Simulation summary

Within r²SCAN, Cr2Pd2Ag3Au (Fmmm) is found to have a N(E) within ~0.4 eV of EF of 0.494 states/eV per atom, a degree of spin polarisation around EF of 63.80 %, a Voigt–Reuss–Hill shear modulus of 46.11 GPa, a polycrystalline Young's modulus (Hill) of 123.2 GPa, a maximum site-projected spin moment of 3.953 μ_B and a ΔE_mix vs. P4/mmm CrPdAu2 and P4/mmm CrPdAg2 of -12.20 meV/atom. A neutral N interstitial in intermetallic ScTaFe4 (F-43m) (supercell size: 24 atoms) was studied in HSE, where its N(E) within ~0.4 eV of EF equals 0.371 states/eV per atom, its degree of spin polarisation around EF equals 19.65 %, its net spin magnetisation per cell equals 33.27 μ_B and its maximum site-projected spin moment equals 2.951 μ_B.